According to hybrid DFT (HSE06), InV₄Te₈ (space group #216) has a computed bandgap of 0.25 eV.
According to DFT (r2SCAN), Ca₂MnPt₂ (space group #71) has a computed band gap with SOC of 0.00 eV.